DFT results

With RPBE on r2SCAN+rVV10 geometries, we obtain for one Sr atom on free-standing graphene with a trivacancy (remark: the same calculation in r2SCAN+rVV10 missed its lab check) an E_sheet + E_free atom − E_sheet+atom at the most stable site of 3.60 eV and an energy at the most stable site relative to an adatom on the pristine sheet of -3.24 eV.
With HSE06+rVV10 on r2SCAN+rVV10 geometries, we obtain for single Al atom on free-standing monolayer 1H-WS2 with a V_WS6 vacancy complex (one W and its six S neighbours missing) (remark: the same calculation in r2SCAN+rVV10 missed its lab check; the empty opening is metastable) an E_sheet + E_free atom − E_sheet+atom at the most stable site of 7.38 eV and an energy at the most stable site relative to an adatom on the pristine sheet of -6.22 eV.
Calculations on one Cr adatom on free-standing monolayer 1H-MoS2 with a 21.8° pentagon/heptagon tilt grain boundary (S-S bonded) with r2SCAN+rVV10 (remark: this method missed its lab check) yield an E_sheet + E_free atom − E_sheet+atom at the most stable site of 4.65 eV, a transition-state energy for penetration relative to the free atom of -3.23 eV, an energy at the most stable site relative to bulk Cr of -0.90 eV, a relative energy of the pass-through transition state (zero: Cr atom in its bulk) of 0.52 eV, an energy at the most stable site relative to an adatom on the pristine sheet of -3.28 eV and an energy at the top of the pass-through path measured from the adatom state on the pristine monolayer of -1.85 eV.
With r2SCAN+rVV10, we obtain for isolated Mo atom on suspended pristine bilayer SiO2 (hexagonal) (remark: this method missed its lab check) an E_sheet + E_free atom − E_sheet+atom at the most stable site of 0.20 eV, a transition-state energy for penetration relative to the free atom of 1.06 eV, an energy at the most stable site relative to bulk Mo of 5.80 eV and a relative energy of the pass-through transition state (zero: Mo atom in its bulk) of 7.05 eV.